- reaction Ru(EtCp)(dmpd)* → Ru(EtCp)* + dmpd* on Ru(10-15), dmpd: 2,4-dimethylpentadienyl: harmonic transition-state theory on RPBE//rev-vdW-DF2 (remark: an adsorbate's ring lies on the surface, and has nearly left its metal) common logarithm of the rate constant of the back reaction in s⁻¹ per site, at 300 °C and unit coverages -5.4
- surface step Al(C₂H₅)₃I* → Al(C₂H₅)₂I* + C₂H₅* on aluminum/copper-terminated θ-CuAl₂(101): harmonic transition-state theory on rev-vdW-DF2 (remark: this method missed its lab check on barriers; a bond is so stretched that an adsorbate may be little more than its pieces; the surface itself rearranges; the barrier may be too low, as DFT didn't follow the whole path) common logarithm of the rate constant of the back reaction in s⁻¹ per site, at 300 °C and unit coverages -0.4
- reaction TiBr₄* + H* → TiBr₃* + HBr* on Si/Ti-terminated C54-TiSi₂(131) (axes a < b < c): harmonic transition-state theory on RPBE//rev-vdW-DF2 (remark: the path's real top is probably higher; probably too high; only an estimate, as no saddle converged) common logarithm of the rate constant of the back reaction in s⁻¹ per site, at 300 °C and unit coverages 8.2
- reaction Hf(CH3O)(MeCp)2(NH)* → Hf(MeCp)2(NH)* + CH3O* on Hf/N-terminated HfN(100): harmonic transition-state theory on r2SCAN+rVV10//rev-vdW-DF2 (remark: the same calculation in rev-vdW-DF2 missed its lab check on barriers; an adsorbate's ring lies on the surface, and has nearly left its metal; the barrier may be too low, as DFT didn't follow the whole path) common logarithm of the rate constant of the back reaction in s⁻¹ per site, at 300 °C and unit coverages -3.6
- loss of one H atom from adsorbed SiH₄ to the Mo(321) surface, leaving SiH₃* and H*, at an iodine precoverage of 6.3 atoms per nm², slab cell with a surface area of 1.11 nm²: harmonic transition-state theory on optB88-vdW//rev-vdW-DF2 (remark: the same calculation in rev-vdW-DF2 missed its lab check on clean surfaces' barriers) common logarithm of the rate constant of the back reaction in s⁻¹ per site, at 300 °C and unit coverages 4.9, log10(sr) at 300 °C, with sr the reactive sticking coefficient without blocking by the layer 0.0
- elementary step RuH₂(PF₃)₄* → RuH₂(PF₃)₃* + PF₃* on RuAl(110) with mixed Al/Ru termination: harmonic transition-state theory on r2SCAN+rVV10//rev-vdW-DF2 (remark: the same calculation in rev-vdW-DF2 missed its lab check on barriers; only an estimate, as no saddle converged; the slab's lower magnetic state isn't used) common logarithm of the rate constant of the back reaction in s⁻¹ per site, at 300 °C and unit coverages -17.1, log10 of the reaction probability per gas-surface collision at 300 °C 0.0
- the reaction Al(EtCp)(CH3)* → Al(EtCp)* + CH3* on Al-terminated Ni2Al3(10-11): harmonic transition-state theory on r2SCAN+rVV10//rev-vdW-DF2 (remark: the same calculation in rev-vdW-DF2 missed its lab check on barriers; the barrier may be too low, as DFT didn't follow the whole path) common logarithm of the rate constant of the back reaction in s⁻¹ per site, at 300 °C and unit coverages 5.6
- Si₂H₆* → SiH₃SiH₂* + H*, Ni/Si-terminated NiSi(111), 0.6 iPr-dad nm⁻² precoverage, 1.54 nm² cell, iPr-dad: 1,4-diisopropyl-1,4-diazabutadiene: harmonic transition-state theory on RPBE//rev-vdW-DF2 common logarithm of the rate constant of the back reaction in s⁻¹ per site, at 300 °C and unit coverages 0.2, log10(sr) at 300 °C, with sr the reactive sticking coefficient without blocking by the layer -7.8
- reaction Mo((CH3)3CN)2(N(CH3)2)* → Mo((CH3)3CN)(N(CH3)2)* + (CH3)3CN* on Si-terminated Mo5Si3(110): harmonic transition-state theory on RPBE//rev-vdW-DF2 (remark: a ligand is bound by another atom than usual) common logarithm of the rate constant of the back reaction in s⁻¹ per site, at 300 °C and unit coverages 1.6
- the reaction SiHF3* → SiF3* + H* on Ir(100): harmonic transition-state theory on RPBE//rev-vdW-DF2 (remark: it probably has a faster way to split; no saddle was found on the path; a reactant or product has no intact minimum) common logarithm of the rate constant of the back reaction in s⁻¹ per site, at 300 °C and unit coverages 1.4
- reaction Rh(CH2CHCCH2)(Cp)* → Rh(Cp)* + CH2CHCCH2* on Rh(211): harmonic transition-state theory on r2SCAN+rVV10//rev-vdW-DF2 (remark: the same calculation in rev-vdW-DF2 missed its lab check on barriers; an adsorbate's ring lies on the surface, and has nearly left its metal; the slab's lower magnetic state isn't used) common logarithm of the rate constant of the back reaction in s⁻¹ per site, at 300 °C and unit coverages 10.5
- dissociation of adsorbed SiH₂Br to adsorbed SiH₂ and Br on Sc/Si-terminated ScSi(010) (unit cell with c < a < b): harmonic transition-state theory on optB88-vdW//rev-vdW-DF2 (remark: the same calculation in rev-vdW-DF2 missed its lab check on barriers; no saddle was found on the path) common logarithm of the rate constant of the back reaction in s⁻¹ per site, at 300 °C and unit coverages 6.6
- reaction SiH₂I₂* → SiHI₂* + H* on Ru/Si-terminated CsCl-type RuSi(110) with 3.1 PF₃ per nm² preadsorbed, slab cell with a surface area of 0.97 nm²: harmonic transition-state theory on rev-vdW-DF2 (remark: this method missed its lab check on clean surfaces' barriers) common logarithm of the rate constant of the back reaction in s⁻¹ per site, at 300 °C and unit coverages 4.9, log10(sr) at 300 °C, with sr the reactive sticking coefficient without blocking by the layer 0.0
- cleavage of SiH₂I₂* into SiHI₂* + H* on a tetragonal MoSi₂(112) slab terminated by Si and pre-covered by 4.0 N(CH₃)₂ per nm², slab cell with a surface area of 1.24 nm²: harmonic transition-state theory on r2SCAN+rVV10//rev-vdW-DF2 (remark: the same calculation in rev-vdW-DF2 missed its lab check on clean surfaces' barriers; the surface itself rearranges) common logarithm of the rate constant of the back reaction in s⁻¹ per site, at 300 °C and unit coverages 2.8
- the reaction SiHCl3* → SiHCl2* + Cl* on Si-terminated NbSi2(10-12) precovered with 16.3 F per nm², 1.53 nm² cell: harmonic transition-state theory on rev-vdW-DF2 (remark: this method missed its lab check on clean surfaces' barriers; the surface itself rearranges; the layer rearranges into a higher form than its reference, and a lower one may exist; an adsorbed state may be short-lived; the layer has a lower arrangement that the search missed; the barrier may be too high, as the path starts above the reactants' lowest state; may include a further rebuilding of the surface) common logarithm of the rate constant of the back reaction in s⁻¹ per site, at 300 °C and unit coverages -10.8
- the reaction SiH2I2* → SiHI2* + H* on Si-terminated Mo3Si(110) precovered with 8.9 Si per nm², 1.35 nm² cell: harmonic transition-state theory on r2SCAN+rVV10//rev-vdW-DF2 (remark: the same calculation in rev-vdW-DF2 missed its lab check on clean surfaces' barriers; an adsorbed state may be short-lived; DFT didn't follow the whole path) common logarithm of the rate constant of the back reaction in s⁻¹ per site, at 300 °C and unit coverages 2.2
- dissociation of SiClF₃* into SiF₃* and Cl* on the Si-terminated HfSi(210) surface (lattice parameters b < c < a): harmonic transition-state theory on RPBE//rev-vdW-DF2 common logarithm of the rate constant of the back reaction in s⁻¹ per site, at 300 °C and unit coverages -1.0, log10 of the reaction probability per gas-surface collision at 300 °C -8.5
- the reaction WOCl4* → WCl4* + O* on Si-terminated tetragonal WSi2(112) precovered with 14.5 Si per nm², 1.24 nm² cell: harmonic transition-state theory on r2SCAN+rVV10//rev-vdW-DF2 (remark: the same calculation in rev-vdW-DF2 missed its lab check on clean surfaces' barriers; the surface itself rearranges; an adsorbed state may be short-lived; the layer rearranges into a lower form than its reference; the barrier may be too high, as the path starts above the reactants' lowest state; the saddle has no imaginary mode on a rigid slab; the search may have missed a lower arrangement of the layer; further bonds break past the saddle) common logarithm of the rate constant of the back reaction in s⁻¹ per site, at 300 °C and unit coverages -4.2
- reaction IrCl(CO)* → IrCl* + CO* on Si-terminated IrSi(011) (axes b < a < c) precovered with 2.5 Cl per nm², slab cell with a surface area of 1.57 nm²: harmonic transition-state theory on optB88-vdW//rev-vdW-DF2 (remark: the same calculation in rev-vdW-DF2 missed its lab check on clean surfaces' barriers) common logarithm of the rate constant of the back reaction in s⁻¹ per site, at 300 °C and unit coverages 7.5
- CO* → C* + O* step on the Si-terminated NiSi₂(111) surface at an Si precoverage of 15.6 atoms per nm², slab cell with a surface area of 1.15 nm²: harmonic transition-state theory on optB88-vdW//rev-vdW-DF2 (remark: the same calculation in rev-vdW-DF2 missed its lab check on clean surfaces' barriers; the surface itself rearranges; an adsorbed state may be short-lived; the barrier may be too high, as the path starts above the reactants' lowest state) common logarithm of the rate constant of the back reaction in s⁻¹ per site, at 300 °C and unit coverages 2.0
- reaction NiCl2* → NiCl* + Cl* on Ni-terminated δ-Ni2Si(100) (axes b < a < c) precovered with 5.7 Cl per nm², slab cell with a surface area of 1.05 nm²: harmonic transition-state theory on RPBE//rev-vdW-DF2 (remark: an adsorbed state may be short-lived; the saddle has no imaginary mode on a rigid slab) common logarithm of the rate constant of the back reaction in s⁻¹ per site, at 300 °C and unit coverages 3.8
- the reaction ZrCp2Cl2* + SiCl3* → ZrCp2Cl* + SiCl4* on Si-terminated ZrSi2(021) (axes c < a < b): harmonic transition-state theory on rev-vdW-DF2 (remark: this method missed its lab check on barriers; a lower minimum than the products' lies just after the saddle) common logarithm of the rate constant of the back reaction in s⁻¹ per site, at 300 °C and unit coverages 13.0
- the reaction Mo(NH2)(CO)4* → Mo(CO)4* + NH2* on Mo/N-terminated β-Mo2N(001): harmonic transition-state theory on r2SCAN+rVV10//rev-vdW-DF2 (remark: the same calculation in rev-vdW-DF2 missed its lab check on barriers; a bond is so stretched that an adsorbate may be little more than its pieces; a ligand is bound by another atom than usual) common logarithm of the rate constant of the back reaction in s⁻¹ per site, at 300 °C and unit coverages 9.5
- the reaction Ti(CH3C(CH3)O)* → Ti* + CH3C(CH3)O* on Si/Ti-terminated Ti5Si3(0001): harmonic transition-state theory on r2SCAN+rVV10//rev-vdW-DF2 (remark: the same calculation in rev-vdW-DF2 missed its lab check on barriers; run without spin, with rev-vdW-DF2's change with spin added; the program warned about an electronic state) common logarithm of the rate constant of the back reaction in s⁻¹ per site, at 300 °C and unit coverages 7.7
- elementary step SiH₄* → SiH₃* + H* at the Co/Si-terminated (110) surface of CoSi₂: harmonic transition-state theory on optB88-vdW//rev-vdW-DF2 (remark: the same calculation in rev-vdW-DF2 missed its lab check on barriers; it probably has a faster way to split; no saddle, as the path falls straight to the products; a reactant or product has no intact minimum) common logarithm of the rate constant of the back reaction in s⁻¹ per site, at 300 °C and unit coverages 7.1
- the reaction SiH3Cl* → SiH2Cl* + H* on Co/Si-terminated CoSi(100) precovered with 3.2 Me-amd per nm², 1.56 nm² cell, Me-amd: N,N'-dimethylacetamidinate: harmonic transition-state theory on optB88-vdW//rev-vdW-DF2 (remark: the same calculation in rev-vdW-DF2 missed its lab check on clean surfaces' barriers; the layer rearranges into a lower form than its reference; the layer has a lower arrangement that the search missed; the surface itself rearranges; the layer rearranges into a higher form than its reference, and a lower one may exist) common logarithm of the rate constant of the back reaction in s⁻¹ per site, at 300 °C and unit coverages 6.9
- decomposition of NiCl₂* to NiCl* + Cl* over Al/Ni-terminated NiAl(110) in the presence of coadsorbed C₂H₅ (5.3 nm⁻²), slab cell with a surface area of 0.94 nm²: harmonic transition-state theory on r2SCAN+rVV10//rev-vdW-DF2 (remark: the same calculation in rev-vdW-DF2 missed its lab check on clean surfaces' barriers; an adsorbed state may be short-lived; the layer rearranges into a lower form than its reference; the layer has a lower arrangement that the search missed; the saddle has no imaginary mode on a rigid slab; counts from the reactant's rearranged layer; the top may be too high, as its layer is in a higher form than the reactant's) common logarithm of the rate constant of the back reaction in s⁻¹ per site, at 300 °C and unit coverages 3.8
- Al(CH₃)₃* → Al(CH₃)₂* + CH₃* on Ta-precovered, Al-terminated Al₃Ta(110) (17.9 Ta/nm²), slab cell with a surface area of 1.4 nm²: harmonic transition-state theory on rev-vdW-DF2 (remark: this method missed its lab check on clean surfaces' barriers; no saddle, as the path falls straight to the products) common logarithm of the rate constant of the back reaction in s⁻¹ per site, at 300 °C and unit coverages 3.6, log10 of the reaction probability per gas-surface collision at 300 °C 0.0
- reaction TiCp2* → Ti(Cp)* + (Cp)* on Si-terminated TiSi(210) (axes b < c < a): harmonic transition-state theory on optB88-vdW//rev-vdW-DF2 (remark: the same calculation in rev-vdW-DF2 missed its lab check on barriers; DFT didn't follow the whole path) common logarithm of the rate constant of the back reaction in s⁻¹ per site, at 300 °C and unit coverages 4.8
- reaction SiH3CH3* → CH3* + SiH3* on Si-terminated PtSi(011) (axes b < a < c) precovered with 4.4 PF3 per nm², slab cell with a surface area of 1.58 nm²: harmonic transition-state theory on optB88-vdW//rev-vdW-DF2 (remark: the same calculation in rev-vdW-DF2 missed its lab check on clean surfaces' barriers; the layer rearranges into a lower form than its reference; an adsorbed state may be short-lived; counts from the reactant's rearranged layer; the search may have missed a lower arrangement of the layer) common logarithm of the rate constant of the back reaction in s⁻¹ per site, at 300 °C and unit coverages -7.8
- reaction TaH3(cyclo[CCHCHCHCH])(Cp)* → TaH3(Cp)* + cyclo[CCHCHCHCH]* on N-terminated ε-TaN(10-11): harmonic transition-state theory on optB88-vdW//rev-vdW-DF2 (remark: the same calculation in rev-vdW-DF2 missed its lab check on barriers; the saddle has no imaginary mode on a rigid slab; the barrier may be too low, as DFT didn't follow the whole path) common logarithm of the rate constant of the back reaction in s⁻¹ per site, at 300 °C and unit coverages 0.8